At the HSE06 level, monoclinic Ca<sub>5</sub>VO<sub>6</sub> (space group C2/m) shows a calculated E<sub>g</sub> (direct) of 3.22 eV.